B2 MgRh
functional: LDA
bulk modulus: 141 GPa